r2SCAN predicts that RuCu (C2/m, no. 12) has a theoretical density of 10.89 g cm⁻³, a decomposition energy ΔEd (compound minus competing phases) of 40 meV atom⁻¹, a cohesive energy of 5.06 eV per atom and a DOS(EF) of 0.57 per eV per atom.
r2SCAN predicts that La3Co8Tl2 (P-3m1, no. 164) has a theoretical density of 8.54 g cm⁻³, a decomposition energy ΔEd (compound minus competing phases) of 236 meV atom⁻¹, a cohesive energy of 4.09 eV per atom and a DOS(EF) of 0.73 per eV per atom.
r2SCAN+U predicts that La2InGaO6 (P21/m) (no spin) has a theoretical density of 7.12 g cm⁻³.
r2SCAN+U gives Cu4CrTiO6 (Cm) a theoretical density of 5.42 g cm⁻³ and a decomposition energy ΔEd (compound minus competing phases) of 28 meV atom⁻¹.
r2SCAN predicts that Ga5RuO4 (C2/m, no. 12) has a theoretical density of 7.14 g cm⁻³, a decomposition energy ΔEd (compound minus competing phases) of 89 meV atom⁻¹, a cohesive energy of 4.63 eV per atom and a DOS(EF) of 0.08 per eV per atom.
r2SCAN+rVV10 predicts that AgInO(AsO4) (C2/c, no. 15) has a theoretical density of 5.68 g cm⁻³, a decomposition energy ΔEd (compound minus competing phases) of 86 meV atom⁻¹ and a cohesive energy of 4.10 eV per atom.
r2SCAN predicts that ScW2 (Fd-3m, no. 227) has a theoretical density of 12.42 g cm⁻³, a cohesive energy of 6.57 eV per atom and a DOS(EF) of 1.033 per eV per atom.
r2SCAN gives YCu4Au (F-43m) a theoretical density of 10.16 g cm⁻³, a decomposition energy ΔEd (compound minus competing phases) of -15 meV atom⁻¹, a cohesive energy of 4.19 eV per atom and a DOS(EF) of 0.55 per eV per atom.
r2SCAN gives Sc4ZrN2 (P6_3/mmc, no. 194) a theoretical density of 4.21 g cm⁻³, a decomposition energy ΔEd (compound minus competing phases) of 20 meV atom⁻¹, a cohesive energy of 5.72 eV per atom and a DOS(EF) of 0.46 per eV per atom.
r2SCAN gives Li2Y2FeS5 (P21/m) a theoretical density of 3.23 g cm⁻³, a decomposition energy ΔEd (compound minus competing phases) of 48 meV atom⁻¹ and a cohesive energy of 4.84 eV per atom.
r2SCAN+U predicts that NiCr2GeO6 (R3, no. 146) has a theoretical density of 5.68 g cm⁻³ and a decomposition energy ΔEd (compound minus competing phases) of 25 meV atom⁻¹.
r2SCAN+rVV10 predicts that Sc2O2(SeO3) (P-1, no. 2) has a theoretical density of 3.94 g cm⁻³, a decomposition energy ΔEd (compound minus competing phases) of 68 meV atom⁻¹ and a cohesive energy of 5.90 eV per atom.
r2SCAN+rVV10 gives Bi2PoTeSe (R-3m, no. 166) a theoretical density of 8.25 g cm⁻³, a decomposition energy ΔEd (compound minus competing phases) of -2 meV atom⁻¹ and a cohesive energy of 2.86 eV per atom.
r2SCAN gives V2Fe4ZnSi (P4/mmm) a theoretical density of 7.45 g cm⁻³, a decomposition energy ΔEd (compound minus competing phases) of 80 meV atom⁻¹, a cohesive energy of 4.43 eV per atom and a DOS(EF) of 0.38 per eV per atom.
r2SCAN+rVV10 gives La3MoAs5 (P2_1/c, no. 14) a theoretical density of 6.32 g cm⁻³, a decomposition energy ΔEd (compound minus competing phases) of 96 meV atom⁻¹, a cohesive energy of 5.00 eV per atom and a DOS(EF) of 0.26 per eV per atom.
rev-vdW-DF2 predicts that ScSn2SbS6 (P1, no. 1) has a theoretical density of 4.21 g cm⁻³ and a decomposition energy ΔEd (compound minus competing phases) of 8 meV atom⁻¹.